When 4H-BaMnO3 (P6_3/mmc, #194) is calculated with r²SCAN with spin-orbit coupling in second variation, the μ_orb of the most magnetic atom (r2SCAN) is -0.014 μB. When MgMnCo3Ge (P6_3mc, #186) is calculated with r²SCAN with spin-orbit coupling in second variation, the μ_orb of the most magnetic atom (r2SCAN) is 0.009 μB. We ran r²SCAN with spin-orbit coupling in second variation on Y4Co19Ir (Imm2) and found that its μ_orb of the most magnetic atom (r2SCAN) is 0.101 μB. We ran r²SCAN with spin-orbit coupling in second variation on FeCoPt2 (P4/mmm, #123) and found that its μ_orb of the most magnetic atom (r2SCAN) is 0.058 μB. We ran r²SCAN with spin-orbit coupling in second variation on Mn3Ir5 (Cmmm, #65) and found that its μ_orb of the most magnetic atom (r2SCAN) is 0.079 μB. We ran r²SCAN with spin-orbit coupling in second variation on MnFeAl2 (I4/mmm) and found that its μ_orb of the most magnetic atom (r2SCAN) is 0.010 μB. When CoTe (P4/nmm) is calculated with r²SCAN with spin-orbit coupling in second variation, the μ_orb of the most magnetic atom (r2SCAN) is 0.100 μB. We ran r²SCAN with spin-orbit coupling in second variation on FeIrGa (Pnma, #62) and found that its μ_orb of the most magnetic atom (r2SCAN) is 0.065 μB.